DFT results

Calculations on HgIn2F2 (I4/mmm) with r²SCAN yield a density of states at the Fermi level of 0.076 per eV per atom. With r2SCAN with spin–orbit coupling, we obtain for ZrP2Se6 (R3) a valence-band spin-splitting energy of 52 meV and a spin splitting of the conduction band of 42 meV.